With PET-OMat-S (machine-learned potential), we obtain for hexagonal ZrNi₆Ge₃Si₃ (P6̄m2) a B0 of 156 GPa.
Calculations on dhcp aluminum with r²SCAN+rVV10 yield a B0 of 93 GPa. When Al (Fm-3m) is measured, the bulk modulus is 70 GPa.
Calculations on rhombohedral SnSi₃CGe₃ (R3m) with PET-OMat-S (machine-learned potential) yield a B0 of 78 GPa.
Calculations on monoclinic titanium orthosilicate (TiSiO₄) (P2) with MACE-MPA-0 (machine-learned potential) yield a B0 of 20 GPa.